DFT results

* tetragonal MnGeO4 (I41md), transition: Néel: r²SCAN+U+rVV10 fit to orders Weiss temperature θ from a fit to spin-configuration energies -72 K
* triclinic CoCrF6 (P-1), transition: Curie: r²SCAN+U fit to orders Weiss temperature θ from a fit to spin-configuration energies -322 K, magnon bandwidth W from a fit to the energies of magnetic configurations 54 meV, spin wave stiffness coefficient from exchange constants fitted to spin configurations 531 meV Å²
* cubic CoRh2Se4 (Fd-3m), transition: Néel: r²SCAN fit to orders Weiss temperature θ from a fit to spin-configuration energies -576 K, magnon bandwidth W from a fit to the energies of magnetic configurations 77 meV, magnon speed from a fit to the energies of magnetic configurations 41.5 km/s
* ZrCuSiAs-type LaMnAsO, transition: Néel: r²SCAN fit to orders Weiss temperature θ from a fit to spin-configuration energies -2466 K, magnon bandwidth W from a fit to the energies of magnetic configurations 158 meV, magnon speed from a fit to the energies of magnetic configurations 28.1 km/s